Simulation summary

DFT (r2SCAN) run on calcium copper fluoride (CaCuF6) [No. 148], ε_biax = +0.8% in the (0001) plane finished: c lattice constant = 14.12 angstrom, D_calc = 3.467 g cm⁻³, ⟨d_NN⟩ = 1.876 angstrom, minimum first-shell coordination distance d_min of Cu = 1.818 angstrom, maximum distance from Cu to its first-shell neighbors = 1.818 angstrom, strain along the (0001) plane normal = -0.540 %
SevenNet-l3i5 (machine-learned potential) run on BaSrCuZn intermetallic [No. 160] finished: polycrystalline shear modulus in the Voigt-Reuss-Hill approximation = 4.72 GPa, VRH-averaged elastic modulus E = 11.97 GPa, single-crystal elastic constant C11 = 40.78 GPa, single-crystal elastic constant C12 = 12.70 GPa, single-crystal elastic constant C13 = 1.64 GPa, single-crystal elastic constant C33 = 4.22 GPa
LDA+U run on barium strontium manganese oxide (Ba2SrMn2O8) [No. 166] finished: net spin moment = 0.31 μB/atom
DFT (PBEsol) run on silver indium chloride (AgInCl4) [No. 82], 1.5 GPa finished: calculated lowest direct band-gap energy E_dir = 2.220 eV